Simulation summary

Crystal & Symmetry & Case & Functional & Remark & in-plane (basal) diffusion activation energy Q at 300 °C for net transport of entire formula units (not tracer diffusion) [eV] & Base-10 logarithm of the in-plane (basal) formula-unit diffusion coefficient for net, non-tracer transport, in cm²/s, at 100 °C & Base-10 logarithm of the in-plane (basal) formula-unit diffusion coefficient for net, non-tracer transport, in cm²/s, at 300 °C & Base-10 logarithm of the in-plane (basal) formula-unit diffusion coefficient for net, non-tracer transport, in cm²/s, at 400 °C \\
\hline
Pt$_{2}$Al$_{3}$ & P$\bar{3}$m1, trigonal & ideal stoichiometry & PBEsol + transition-state theory with r2SCAN vibrations & the same calculation in r2SCAN missed its lab check on diffusion in compounds; a lower path may exist & 3.40 & -46.2 & -30.1 & -25.7 \\